| Formula | Space group | System | Functional | Result | measured |
|---|---|---|---|---|---|
| Re4As5S4 | F-43m | - | r2SCAN meta-GGA | density 8.44 g/cm³; energy above competing phases 9 meV/atom; cohesive energy 4.73 eV/atom; states at Fermi level 0.21 per eV per atom | - |
| Ga3AlN4 | Pmn21 | - | r2SCAN meta-GGA | magnetic moment 0.00 μB per atom | - |
| Fe3Ni4Al | I4/mmm | - | r2SCAN meta-GGA | energy of the cheapest swap of two unlike atoms -0.02 eV | - |
| CrF3 | R-3c | - | r2SCAN+U | largest atomic moment 2.40 μB; magnetisation 0.00 T; lead of parallel spins over the best other order -7.2 meV per magnetic atom | ordered moment 3 μB (for Cr, 4.2 K) |
| ZrTa3N6 | Pmc21 | (012) slab | r2SCAN meta-GGA | surface energy 1.99 J/m² | - |
| Ca3Ni4Ge4 | Immm | (103) slab, NSP calculation | r2SCAN meta-GGA | surface energy 1.07 J/m² | - |
| Ba9Nb10O30 | P-1 | - | HSE06 hybrid DFT | density 6.54 g/cm³; energy above competing phases 17 meV/atom | - |
| NaGe2N3 | Cmc21 | - | r2SCAN meta-GGA | calculated band gap 3.08 eV | - |
| Hf12O23 | Pmm2 | no spin | r2SCAN meta-GGA | volume 12.9 Å³ per atom | - |
| Mg4CdTe5 | P3m1 | substitutional Cu on the Cd site | r2SCAN+rVV10, against HSE06's band edges | defect's acceptor level, above the valence-band top 0.97 eV; defect's deepest level, from the nearer band edge 0.97 eV | - |
| Y2Mn2Co15 | R-3m | (11-23) slab | r2SCAN meta-GGA | surface energy 2.09 J/m² | - |
| perovskite gadolinium scandate | - | - | r2SCAN meta-GGA | density 6.65 g/cm³; energy above competing phases -6 meV/atom; cohesive energy 7.10 eV/atom | density 6.638 g/cm³ (perovskite, from unit-cell volume) |
| Y4Mg3Pt2 | P2/m | - | r2SCAN meta-GGA | formation energy -0.67 eV per atom | - |
| Sr2MgTeO6 | C2/m | - | a fit to the RPA's screening (on r2SCAN's bands) | inverse range of the screening 1.47 Å⁻¹ | - |
| MoO2Br2 | Cc | - | HSE06 hybrid DFT | calculated least direct gap 2.21 eV | - |
| NaCu(CO3)(SO4) | P21 | - | r2SCAN+rVV10 | volume 13.4 Å³ per atom | - |
| PtCuAl4 | P4/mmm | - | r2SCAN meta-GGA | root-mean-square Fermi velocity 10.33 10⁵ m/s; plasma frequency along a 7.71 eV; plasma frequency along b 7.71 eV; plasma frequency along c 6.87 eV | - |
| TbY2Pd | Pnma | (021) slab | r2SCAN meta-GGA | work function 3.21 eV | - |
| SrAu2Ga2 | P4/nmm | (111) slab | r2SCAN meta-GGA | work function 3.66 eV | - |
| CdZn15O16 | Cm | - | r2SCANh | magnetic moment 0.00 μB per atom | - |
| BaBe2N2 | I4/mcm | - | the RPA on formation and cohesion (on r2SCAN's orbitals) | formation energy by the RPA -1.13 eV per atom; cohesive energy by the RPA 4.67 eV per atom | - |
| Ti4CN2 | Cmcm | - | r2SCAN meta-GGA | density 5.19 g/cm³; energy above competing phases 94 meV/atom; cohesive energy 6.56 eV/atom; states at Fermi level 0.27 per eV per atom | - |
| Ni8GaAs2 | Immm | (110) slab, NSP calculation | r2SCAN+rVV10 | work function 4.56 eV | - |
| Y3C | Immm | - | optB86b-vdW | volume 24.9 Å³ per atom | - |